PET-OMAD-S+D3(BJ) (machine-learned potential) gives a (1 0 0) slab of Cd2 Hg1 Te3 (I-4m2) (7.1 Å slab) a surface energy σ of 0.5 J/m2.

RPBE gives a (11-20) slab of C4 Si3 Ta1 (P3m1) (7.8 Å slab) a D(E) averaged from about 0.2 eV below to about 0.2 eV above EF of 0.164 states/eV per atom.

PET-OMAD-S (machine-learned potential) predicts that a neutral V_{La} center (8-fold site) in La5 Sb3 (P63/mcm) (antimony-rich, 32 atoms/cell) has a formation energy E_f of -0.3 eV.

DFT (PBE) predicts that Cl6 Cs1 Pb1 Rb3 (R-3c) has an enthalpy of formation of -1.8 eV/atom.